compound	space group	functional	formation energy [eV per atom]
In4Ag3Ba	P4/mmm, #123	OFR2	-0.25